Simulation summary

When Li4ZnP2 in R3m (temperature: 300, carriers: holes, doping: 19) is calculated with r2SCAN's bands with HSE06's correction to the gap (without spin-orbit coupling), the computed Eg of the input bands is 1.95 eV.